First-principles data

Q: What does r2SCAN give for tetragonal Au4Mg5Sn (P4/mmm)?
A: The permittivity at 633 nm (ε1) is -26 and the permittivity at 633 nm (ε2) is 11.

Task: estimate the r2SCAN result for tetragonal Ir4SnY5 (P4/mmm).
Answer: permittivity at 633 nm (ε1) -6.4 and permittivity at 633 nm (ε2) 12